Simulation summary

## aqueous acid attack by H₃O⁺ on cluster-modeled WO₃ (WO₂(OH)-OWO₂OH) with hydrolytic W-O bond rupture, 2 further explicit waters, etchant at 1 mol/L, hydrolysis
ωB97M-V/C-PCM//B3LYP-D4 results
remark: this method missed its lab check; in ωB97M-V/SMD it lies below a neighboring minimum, so is no barrier from that side; includes the metal's uptake of water; the metal may hold too few waters; forms with a further bridge, which can be much lower, were left out
Gibbs energy of the transition state relative to the separated reactants (W-O breaks, 25 °C): -1.8 kJ/mol

## the aqueous oxidation of the Ge-Ge bond of GeH(GeH3)2-GeH3 (a cluster model of germanium) by H2O2, 3 further explicit waters, etchant at 1 mol/L, one-step oxidation
r²SCAN-D4/SMD//B3LYP-D4 results
remark: this method missed its lab check
Gibbs energy of the transition state relative to the separated reactants (2 Ge-O bonds form, Ge-Ge breaks and O-O breaks, 25 °C): 139.7 kJ/mol

## aqueous germanium–germanium bond oxidation in the GeH₂(GeH₃)–GeH₃ cluster model of Ge with peracetic acid as the oxidant, 3 further explicit waters, etchant at 1 mol/L, one-step oxidation
PBE0-D3(BJ)/SMD//B3LYP-D4 results
remark: this method missed its lab check
Gibbs energy of the transition state relative to the separated reactants (2 Ge-O bonds form, Ge-Ge breaks, O-O breaks and H transfer, 25 °C): 124.6 kJ/mol

## TaO(OH)₂–OTaO(OH)₂ + H2O (aqueous Ta–O cleavage, Ta₂O₅ cluster model), 1 further explicit water, in pure water, hydrolysis
r²SCAN-D4/SMD//B3LYP-D4 results
remark: this method missed its lab check; in ωB97M-V/SMD it lies below a neighboring minimum, so is no barrier from that side; includes the metal's uptake of water; the metal may hold too few waters; forms with a further bridge, which can be much lower, were left out
Gibbs energy of the transition state relative to the separated reactants (Ta-O breaks, 25 °C): 4.1 kJ/mol

## aqueous cleavage of the Ga-O bond of Ga(OH)2(H2O)-OZn(OH)(H2O)2 (a cluster model of an oxide of In, Ga, Zn or Sn, such as IGZO or ITO) by water, 3 further explicit waters, in pure water, hydrolysis
r²SCAN-D4/SMD//B3LYP-D4 results
remark: this method missed its lab check; includes the metal's uptake of water; the metal may hold too few waters; forms with a further bridge, which can be much lower, were left out
Gibbs energy of the transition state relative to the separated reactants (Ga-O breaks, 25 °C): 19.3 kJ/mol

## the aqueous cleavage of the Sn-O bond of Sn(OH)-OSnOH (a cluster model of SnO) by OH⁻, 3 further explicit waters, etchant at 1 mol/L, hydrolysis
ωB97M-V/SMD//B3LYP-D4 results
remark: this method missed its lab check; no saddle was found, so a constrained structure stands in for it; includes the metal's uptake of water; the metal may hold too few waters; forms with a further bridge, which can be much lower, were left out
Gibbs energy of the transition state relative to the separated reactants (Sn-O breaks, 25 °C): -70.6 kJ/mol